First-principles data

According to rev-vdW-DF2, CCCC adsorbed on Ir(111) has a shortest C-Ir distance (adsorbate C, surface Ir) of 2.01 Å and a maximum C–C bond distance in the adsorbate of 1.39 Å.
At the rev-vdW-DF2 level, SiICH2CHCH2 adsorbed on Si-terminated IrSi(011) (axes b < a < c) shows a shortest C-Ir distance (adsorbate C, surface Ir) of 2.19 Å, a shortest C-Si distance (adsorbate C, surface Si) of 1.92 Å, a shortest Si-Ir distance (adsorbate Si, surface Ir) of 2.33 Å, a shortest I-Si distance (adsorbate I, surface Si) of 2.83 Å, a maximum C–C bond distance in the adsorbate of 1.54 Å and a C-Si bond length of the adsorbed species of 1.90 Å.